reaction Ni(acac)* + H* → Ni* + Hacac* on Al-terminated Ni2Al3(10-11), Hacac: acetylacetone (enol), acac: acetylacetonate; harmonic transition-state theory on optB88-vdW//rev-vdW-DF2 (remark: the same calculation in rev-vdW-DF2 missed its lab check on barriers; the barrier may be far too high, as the path may not begin at the reactant's lowest pose; only an estimate, as no saddle converged); log₁₀(k$_1$/s⁻¹), forward step, per site with θ = 1 for each adsorbed reactant, T = 200 °C: -8.9; log₁₀(k$_1$/s⁻¹), forward step, per site with θ = 1 for each adsorbed reactant, T = 300 °C: -5.1; log₁₀(k$_1$/s⁻¹), forward step, per site with θ = 1 for each adsorbed reactant, T = 400 °C: -2.4; base-10 logarithm of the per-site reverse rate constant in s⁻¹ at 300 °C and unit coverages: 3.9
surface step SiHN(C(CH$_3$)(NCH(CH$_3$)$_2$))(CH(CH$_3$)$_2$)* → H* + SiN(C(CH$_3$)(NCH(CH$_3$)$_2$))(CH(CH$_3$)$_2$)* on Ni/Si-terminated NiSi (010) (cell setting b < a < c); harmonic transition-state theory on rev-vdW-DF2 (remark: this method missed its lab check on barriers); log₁₀ of the forward rate constant k$_f$ (s⁻¹) at 200 °C: 7.7; log₁₀ of the forward rate constant k$_f$ (s⁻¹) at 300 °C: 8.7; log₁₀ of the forward rate constant k$_f$ (s⁻¹) at 400 °C: 9.4
SiHCl$_3$(ads) → SiHCl$_2$(ads) + Cl(ads) on MoSi$_2$(112) (tetragonal, Si termination, I precoverage 5.6 nm⁻²), supercell area of 1.24 nm²; harmonic transition-state theory on optB88-vdW//rev-vdW-DF2 (remark: the same calculation in rev-vdW-DF2 missed its lab check on clean surfaces' barriers; the surface itself rearranges; the barrier may be too high, as the path starts above the reactants' lowest state; the layer rearranges into a higher form than its reference, and a lower one may exist; the search may have missed a lower arrangement of the layer); log₁₀ of the forward rate constant k$_f$ (s⁻¹) at 200 °C: -6.3; log₁₀ of the forward rate constant k$_f$ (s⁻¹) at 300 °C: -3.2; log₁₀ of the forward rate constant k$_f$ (s⁻¹) at 400 °C: -0.9
the reaction SiBr(CH3)3* → SiBr(CH3)2* + CH3* on W(110); harmonic transition-state theory on r²SCAN+rVV10//rev-vdW-DF2 (remark: the same calculation in rev-vdW-DF2 missed its lab check on barriers; only an estimate, as no saddle converged; further bonds break past the saddle); log₁₀ of the forward rate constant k$_f$ (s⁻¹) at 200 °C: 5.4; log₁₀ of the forward rate constant k$_f$ (s⁻¹) at 300 °C: 6.8; log₁₀ of the forward rate constant k$_f$ (s⁻¹) at 400 °C: 7.8; log₁₀ of the surface reaction probability per collision from the gas phase at 300 °C: -1.8
the reaction CH3CH2OH* → CH2CH2OH* + H* on Mo(110) precovered with 2.7 CH2CHCH2 per nm², 1.12 nm² cell; harmonic transition-state theory on optB88-vdW//rev-vdW-DF2 (remark: the same calculation in rev-vdW-DF2 missed its lab check on clean surfaces' barriers); log₁₀ of the forward rate constant k$_f$ (s⁻¹) at 200 °C: 5.7; log₁₀ of the forward rate constant k$_f$ (s⁻¹) at 300 °C: 6.9; log₁₀ of the forward rate constant k$_f$ (s⁻¹) at 400 °C: 7.7; base-10 logarithm of the per-site reverse rate constant in s⁻¹ at 300 °C and unit coverages: 4.1
*Hf(NH$_2$)Cl$_2$ → *Hf(NH)Cl$_2$ + *H on the Hf/N-terminated HfN(100) facet; harmonic transition-state theory on optB88-vdW//rev-vdW-DF2 (remark: the same calculation in rev-vdW-DF2 missed its lab check on barriers; the barrier may be too low, as DFT didn't follow the whole path); log₁₀ of the forward rate constant k$_f$ (s⁻¹) at 200 °C: 7.4; log₁₀ of the forward rate constant k$_f$ (s⁻¹) at 300 °C: 8.4; log₁₀ of the forward rate constant k$_f$ (s⁻¹) at 400 °C: 9.0; base-10 logarithm of the per-site reverse rate constant in s⁻¹ at 300 °C and unit coverages: 2.9
the reaction Sc(MeCp)3* → Sc(cyclo[C(CH2)CHCHCHCH])(MeCp)2* + H* on Al/Sc-terminated Al3Sc(111) precovered with 2.5 CH3CH(CH2)CH3 per nm², 2.03 nm² cell; harmonic transition-state theory on r²SCAN+rVV10//rev-vdW-DF2 (remark: the same calculation in rev-vdW-DF2 missed its lab check on clean surfaces' barriers; the surface itself rearranges; the layer rearranges into a higher form than its reference, and a lower one may exist; may be too fast, as any rise to the separated fragments isn't counted); log₁₀ of the forward rate constant k$_f$ (s⁻¹) at 200 °C: -0.7; log₁₀ of the forward rate constant k$_f$ (s⁻¹) at 300 °C: 1.7; log₁₀ of the forward rate constant k$_f$ (s⁻¹) at 400 °C: 3.3
dissociation step *Rh(CO)$_2$ → *Rh(CO) + *CO on the (100) facet of Rh; harmonic transition-state theory on RPBE//rev-vdW-DF2 (remark: an earlier saddle may be higher); log₁₀ of the forward rate constant k$_f$ (s⁻¹) at 200 °C: 8.5; log₁₀ of the forward rate constant k$_f$ (s⁻¹) at 300 °C: 9.2; log₁₀ of the forward rate constant k$_f$ (s⁻¹) at 400 °C: 9.6; base-10 logarithm of the per-site reverse rate constant in s⁻¹ at 300 °C and unit coverages: 11.2
surface reaction Ru(cyclo[CCHCHCHCH])_ads → Ru_ads + cyclo[CCHCHCHCH]_ads on Ru(10$\bar{1}$5); harmonic transition-state theory on rev-vdW-DF2 (remark: this method missed its lab check on barriers; an adsorbate's ring lies on the surface, and has nearly left its metal); log₁₀ of the forward rate constant k$_f$ (s⁻¹) at 200 °C: 3.1; log₁₀ of the forward rate constant k$_f$ (s⁻¹) at 300 °C: 4.8; log₁₀ of the forward rate constant k$_f$ (s⁻¹) at 400 °C: 6.0
reaction Ir(hfac)(CO)2* → Ir(hfac)(CO)* + CO* on Ir(211) precovered with 7.7 NH per nm², 1.82 nm² cell, hfac: hexafluoroacetylacetonate; harmonic transition-state theory on r²SCAN+rVV10//rev-vdW-DF2 (remark: the same calculation in rev-vdW-DF2 missed its lab check on clean surfaces' barriers; an adsorbed state may be short-lived; it may split as it lands; may be too fast, as any rise to the separated fragments isn't counted); log₁₀ of the forward rate constant k$_f$ (s⁻¹) at 200 °C: 13.0; log₁₀ of the forward rate constant k$_f$ (s⁻¹) at 300 °C: 13.1; log₁₀ of the forward rate constant k$_f$ (s⁻¹) at 400 °C: 13.1
reaction Al(Me-amd)I2* → Al(Me-amd)I* + I* on Al-terminated NiAl(100), Me-amd: N,N'-dimethylacetamidinate; harmonic transition-state theory on r²SCAN+rVV10//rev-vdW-DF2 (remark: the same calculation in rev-vdW-DF2 missed its lab check on barriers; a bond is so stretched that an adsorbate may be little more than its pieces; close to its periodic image, so may depend on the cell's size; no saddle was found on the path); log₁₀ of the forward rate constant k$_f$ (s⁻¹) at 200 °C: 11.3; log₁₀ of the forward rate constant k$_f$ (s⁻¹) at 300 °C: 11.7; log₁₀ of the forward rate constant k$_f$ (s⁻¹) at 400 °C: 11.9
the reaction Co(EtCp)2* + O* → Co(EtCp)* + cyclo[C(CH2CH3)(O)CHCHCHCH]* on Co(0001); harmonic transition-state theory on r²SCAN+rVV10//rev-vdW-DF2 (remark: the same calculation in rev-vdW-DF2 missed its lab check on barriers; its magnetic state may differ from rev-vdW-DF2's; the program warned about an electronic state; the path may rise further; only an estimate, as no saddle converged); log₁₀(k$_1$/s⁻¹), forward step, per site with θ = 1 for each adsorbed reactant, T = 200 °C: -4.5; log₁₀(k$_1$/s⁻¹), forward step, per site with θ = 1 for each adsorbed reactant, T = 300 °C: -1.6; log₁₀(k$_1$/s⁻¹), forward step, per site with θ = 1 for each adsorbed reactant, T = 400 °C: 0.5; base-10 logarithm of the per-site reverse rate constant in s⁻¹ at 300 °C and unit coverages: -8.5
the reaction Al(CH3)2Cl* → Al(CH3)2* + Cl* on Al-terminated γ-TiAl(110) precovered with 8.8 CH3 per nm², 1.37 nm² cell; harmonic transition-state theory on RPBE//rev-vdW-DF2 (remark: the surface itself rearranges; the layer rearranges into a lower form than its reference; an adsorbed state may be short-lived; the layer has a lower arrangement that the search missed; the barrier may be too high, as the path starts above the reactants' lowest state; the saddle has no imaginary mode on a rigid slab; counts from the reactant's rearranged layer; the top may be too high, as its layer is in a higher form than the reactant's; the search may have missed a lower arrangement of the layer; may include a further rebuilding of the surface; the layer is metastable; may be too fast, as any rise to the separated fragments isn't counted; the reactant is unbound in this method, so this means little); log₁₀ of the forward rate constant k$_f$ (s⁻¹) at 200 °C: -2.8; log₁₀ of the forward rate constant k$_f$ (s⁻¹) at 300 °C: 0.0; log₁₀ of the forward rate constant k$_f$ (s⁻¹) at 400 °C: 1.9
reaction Co(acac)2* → Co(acac)* + acac* on Si-terminated CoSi2(111) precovered with 4.7 I per nm², 1.49 nm² cell, acac: acetylacetonate; harmonic transition-state theory on r²SCAN+rVV10//rev-vdW-DF2 (remark: the same calculation in rev-vdW-DF2 missed its lab check on clean surfaces' barriers; getting through the layer probably has a higher barrier; may be too fast, as any rise to the separated fragments isn't counted; may be bound too weakly, as this method favours another spin); log₁₀ of the forward rate constant k$_f$ (s⁻¹) at 200 °C: 13.0; log₁₀ of the forward rate constant k$_f$ (s⁻¹) at 300 °C: 13.1; log₁₀ of the forward rate constant k$_f$ (s⁻¹) at 400 °C: 13.1; log₁₀ of the reaction probability per gas-surface collision at 300 °C, without blocking by the layer: 0.0
elementary step *SiH$_2$CH$_3$ → *SiHCH$_3$ + *H on the Si/Ti-terminated (131) facet of TiSi$_2$ (C54 structure, a < b < c); harmonic transition-state theory on optB88-vdW//rev-vdW-DF2 (remark: the same calculation in rev-vdW-DF2 missed its lab check on barriers); log₁₀ of the forward rate constant k$_f$ (s⁻¹) at 200 °C: 9.9; log₁₀ of the forward rate constant k$_f$ (s⁻¹) at 300 °C: 10.6; log₁₀ of the forward rate constant k$_f$ (s⁻¹) at 400 °C: 11.0; base-10 logarithm of the per-site reverse rate constant in s⁻¹ at 300 °C and unit coverages: 9.7
reaction AlI* → Al* + I* on Al/Cu-terminated η2-CuAl(001) (axes b < c < a); harmonic transition-state theory on optB88-vdW//rev-vdW-DF2 (remark: the same calculation in rev-vdW-DF2 missed its lab check on barriers); log₁₀ of the forward rate constant k$_f$ (s⁻¹) at 200 °C: 10.7; log₁₀ of the forward rate constant k$_f$ (s⁻¹) at 300 °C: 11.0; log₁₀ of the forward rate constant k$_f$ (s⁻¹) at 400 °C: 11.2; base-10 logarithm of the per-site reverse rate constant in s⁻¹ at 300 °C and unit coverages: 9.5; log₁₀ of the surface reaction probability per collision from the gas phase at 300 °C: 0.0